When ordered PtS0.5Se1.5 (P-1) is calculated with PBE+D3(BJ), the density is 9.512 g cm⁻³, the mean nearest-neighbour (NN) spacing is 2.464 angstrom, the cell parameter a is 6.061 angstrom, the b-axis length is 6.081 angstrom and the unit-cell parameter c is 7.442 angstrom.

We ran GGA-PBE on V2Ti4MoN7 (R3m) and found that its density is 6.150 g cm⁻³, its mean nearest-neighbour (NN) spacing is 2.095 angstrom, its cell parameter a is 2.973 angstrom, its unit-cell parameter c is 51.57 angstrom and its mean bond length between the Mo site and its 6 nearest neighbours is 2.184 angstrom.

We ran r²SCAN on B1 GeC and found that its density is 6.851 g cm⁻³, its mean nearest-neighbour (NN) spacing is 2.173 angstrom, its cell parameter a is 4.345 angstrom and its minimum distance from Ge to any other atom is 2.173 angstrom.

We ran r²SCAN on InGa2AlSb4 (Cm) and found that its density is 5.215 g cm⁻³, its mean nearest-neighbour (NN) spacing is 2.683 angstrom, its cell parameter a is 16.42 angstrom, its b-axis length is 4.409 angstrom, its unit-cell parameter c is 7.625 angstrom and its lattice angle β of the conventional cell is 117.6 °.

We ran GGA-PBE on HgPd5 (P3m1) and found that its density is 12.44 g cm⁻³, its mean nearest-neighbour (NN) spacing is 2.797 angstrom, its cell parameter a is 2.880 angstrom, its unit-cell parameter c is 27.25 angstrom and its mean bond length between the Pd site and its 12 nearest neighbours is 2.840 angstrom.

We ran GGA-PBE on Ga2ScN3 (P3m1) and found that its density is 4.924 g cm⁻³, its mean nearest-neighbour (NN) spacing is 2.000 angstrom, its cell parameter a is 3.311 angstrom, its unit-cell parameter c is 16.09 angstrom and its mean bond length between the Sc site and its 4 nearest neighbours is 2.070 angstrom.

When ZnSn2Te3 (P-3m1) is calculated with GGA-PBE, the density is 6.381 g cm⁻³, the mean nearest-neighbour (NN) spacing is 3.063 angstrom, the cell parameter a is 4.383 angstrom, the unit-cell parameter c is 10.72 angstrom and the mean bond length between the Sn site and its 6 nearest neighbours is 3.172 angstrom.

When SnCa4As (I4mm) is calculated with r²SCAN, the density is 3.294 g cm⁻³, the mean nearest-neighbour (NN) spacing is 3.106 angstrom, the cell parameter a is 4.628 angstrom, the unit-cell parameter c is 16.66 angstrom and the mean bond length between the Sn site and its 9 nearest neighbours is 3.314 angstrom.